Calculated properties

* W [Im$\bar{3}$m], free-standing (100) nanofilm (thickness 1.11 nm), [011] transport, 7 ML slab, 300 K: r2SCAN meta-GGA (remark: not checked against measurements; the relaxation wasn't fully converged; magnetic here, unlike the bulk, perhaps spuriously; functionals differ widely on its moments) ballistic conductance per width G/W at -0.2 eV relative to the Fermi level 12.2 G₀/nm, ballistic conductance per width G/W at -0.1 eV relative to the Fermi level 12.2 G₀/nm, ballistic conductance per width G/W at +0.1 eV relative to the Fermi level 13.7 G₀/nm, ballistic conductance per width G/W at +0.2 eV relative to the Fermi level 13.6 G₀/nm